| compound | space group | system | theory | remark | result |
|---|---|---|---|---|---|
| 211 MAX phase AlV2C | - | -2.4% biaxial strain in the (11-20) plane | revTPSS | - | density of states within about 0.2 eV of the Fermi energy 0.528 states/eV per atom |
| Ir2PtAl3 | P4/mmm | - | DFT-LDA | - | density of states within about 0.2 eV of the Fermi energy 0.211 states/eV per atom; polycrystalline shear modulus in the Voigt-Reuss-Hill approximation 101.9 GPa; Hill Young's modulus E_H 267.6 GPa; single-crystal elastic constant C11 428.5 GPa; single-crystal elastic constant C12 117.1 GPa; single-crystal elastic constant C13 197.7 GPa |
| Rh-Fe compound Rh4Fe | R-3m, No. 166 | at 12 GPa | GGA-PBEsol | - | density of states within about 0.2 eV of the Fermi energy 1.244 states/eV per atom; spin polarisation in the vicinity of the Fermi level -0.76 %; largest local magnetic moment (spin contribution) 2.383 μB |
| TiNbSn2As2 (titanium niobium tin arsenide) | P4mm, No. 99 | +3% biaxial strain in the (001) plane | r²SCAN | - | density of states within about 0.2 eV of the Fermi energy 0.383 states/eV per atom; ΔE vs. the undeformed cell 26.63 meV per atom; average in-plane normal stress (+ tensile, − compressive) 6.555 GPa |
| Pd-Cu-In-Ga compound Pd4Cu2InGa | I4/mmm, No. 139 | - | AM05 | - | density of states within about 0.2 eV of the Fermi energy 0.211 states/eV per atom |
| 2H-NbS2 | P63/mmc, No. 194 | +2% uniaxial strain along [11-20] | rMGGAC | - | density of states within about 0.2 eV of the Fermi energy 0.911 states/eV per atom |
| Eu2CN2O2 | P-3m1, No. 164 | - | PBEsol+SOC | - | density of states within about 0.2 eV of the Fermi energy 1.536 states/eV per atom; largest local magnetic moment (spin contribution) 5.998 μB; maximum absolute local orbital moment 1.110 μB |
| Ti-Ru-Rh-Al compound TiRuRhAl | F-43m, No. 216 | -2.4% biaxial strain in the (110) plane | TPSS | - | density of states within about 0.2 eV of the Fermi energy 0.054 states/eV per atom |
| ScPTe | P4/nmm, No. 129 | on the lattice of ScAsTe | r²SCAN | - | density of states within about 0.2 eV of the Fermi energy 0.374 states/eV per atom |
| Fe-Pt-Pd compound Fe3Pt2Pd5 | P4/mmm, No. 123 | - | optPBE-vdW | - | density of states within about 0.2 eV of the Fermi energy 0.903 states/eV per atom; spin polarisation in the vicinity of the Fermi level -41.06 %; largest local magnetic moment (spin contribution) 3.049 μB |
| TaV4Mo | Cmmm | - | TM | - | density of states within about 0.2 eV of the Fermi energy 1.286 states/eV per atom |
| TaSi3C2Ge2 | P-4m2, No. 115 | - | r²SCAN | - | density of states within about 0.2 eV of the Fermi energy 0.319 states/eV per atom |
| CoGe | F-43m | - | GGA-PBEsol | - | density of states within about 0.2 eV of the Fermi energy 0.635 states/eV per atom; avg. Fermi velocity v_F 4.955 10⁵ m/s; structural energy difference relative to the C2/m form 817.3 meV per atom |
| Y2AuZn | Fm-3m | - | r²SCAN | - | density of states within about 0.2 eV of the Fermi energy 0.609 states/eV per atom; avg. Fermi velocity v_F 4.895 10⁵ m/s |
| SnPbGe2 (tin lead germanide) | Pmc21, No. 26 | - | PBEsol+D3(BJ) | - | density of states within about 0.2 eV of the Fermi energy 0.100 states/eV per atom |
| Pd2Si (palladium silicide) | P-62m, No. 189 | -2% biaxial strain in the (10-10) plane | r²SCAN | - | density of states within about 0.2 eV of the Fermi energy 0.195 states/eV per atom; ΔE vs. the undeformed cell 6.360 meV per atom; average in-plane normal stress (+ tensile, − compressive) -3.996 GPa |
| W5Al2C3 (tungsten aluminum carbide) | R-3m, No. 166 | at 15 GPa | GGA-PBEsol | - | density of states within about 0.2 eV of the Fermi energy 0.602 states/eV per atom |
| ZrMnGaC | P-6m2 | - | TASK | - | density of states within about 0.2 eV of the Fermi energy 0.404 states/eV per atom; spin polarisation in the vicinity of the Fermi level 24.44 %; largest local magnetic moment (spin contribution) 2.952 μB |
| layered perovskite MoSr2O4 | I4/mmm, No. 139 | +3.6% shear strain between [110] and [001] | r²SCAN+rVV10 | - | density of states within about 0.2 eV of the Fermi energy 0.337 states/eV per atom |
| Hf4BC3 | Pm-3m | +2.4% uniaxial strain along [111] | LDA (VWN) | - | density of states within about 0.2 eV of the Fermi energy 0.269 states/eV per atom |
| Mo-Os compound MoOs3 | Pmmn, No. 59 | - | HSE12s | - | density of states within about 0.2 eV of the Fermi energy 0.646 states/eV per atom |
| Pt-Ni compound PtNi7 | P-6m2, No. 187 | -1.2% biaxial strain in the (0001) plane | r²SCAN+rVV10 | - | density of states within about 0.2 eV of the Fermi energy 1.379 states/eV per atom; spin polarisation in the vicinity of the Fermi level -78.14 %; largest local magnetic moment (spin contribution) 0.805 μB |
| Hf7AlN2 (hafnium aluminum nitride) | Fm-3m, No. 225 | - | GGA-PBEsol | - | density of states within about 0.2 eV of the Fermi energy 0.824 states/eV per atom; polycrystalline shear modulus in the Voigt-Reuss-Hill approximation 76.86 GPa; Hill Young's modulus E_H 199.1 GPa; single-crystal elastic constant C11 266.2 GPa; single-crystal elastic constant C12 109.9 GPa; single-crystal elastic constant C44 75.99 GPa |
| Ca-Pt-Ag compound CaPt4Ag | F-43m, No. 216 | - | PBEsol+U | doubtful | density of states within about 0.2 eV of the Fermi energy 0.531 states/eV per atom |
| Ir3Se4 (iridium selenide) | R-3m, No. 166 | - | rev-vdW-DF2 | - | density of states within about 0.2 eV of the Fermi energy 0.783 states/eV per atom |
| TiVO4 (titanium vanadium oxide) | I-4m2, No. 119 | - | r²SCAN | - | density of states within about 0.2 eV of the Fermi energy 0.528 states/eV per atom; spin polarisation in the vicinity of the Fermi level 99.97 %; largest local magnetic moment (spin contribution) 1.047 μB |
| Ag-Sn compound Ag3Sn5 | Pmmm, No. 47 | - | AM05 | doubtful | density of states within about 0.2 eV of the Fermi energy 0.326 states/eV per atom |
| Ag2MoBr6 (silver molybdenum bromide) | R-3, No. 148 | - | SCAN+rVV10 | - | density of states within about 0.2 eV of the Fermi energy 0.568 states/eV per atom; spin polarisation in the vicinity of the Fermi level 94.43 %; largest local magnetic moment (spin contribution) 2.093 μB |
| β-Cr2N | P-31m | at 4 GPa | GGA-PBEsol | - | density of states within about 0.2 eV of the Fermi energy 1.016 states/eV per atom |
| VBr3 (vanadium bromide) | C2/m, No. 12 | on the lattice of VCl3 | r²SCAN+D3(BJ) | doubtful | density of states within about 0.2 eV of the Fermi energy 0.171 states/eV per atom |
| Sc-Co-Hg compound Sc3Co4Hg | R-3m, No. 166 | - | TPSS | - | density of states within about 0.2 eV of the Fermi energy 0.559 states/eV per atom |
| Ca2VO4 (calcium vanadium oxide) | I4/mmm, No. 139 | - | r²SCAN | - | density of states within about 0.2 eV of the Fermi energy 0.271 states/eV per atom; spin polarisation in the vicinity of the Fermi level 93.05 %; polycrystalline shear modulus in the Voigt-Reuss-Hill approximation 87.99 GPa; Hill Young's modulus E_H 223.8 GPa; single-crystal elastic constant C11 302.1 GPa; single-crystal elastic constant C12 78.86 GPa |